With LDA, we obtain for the point defect V_{N}[0] (site 1 of 2) in beta-Si₃N₄ (42-atom cell) a net spin moment of the cell of 1 μB and a largest spin moment on one atom of 0.258 μB.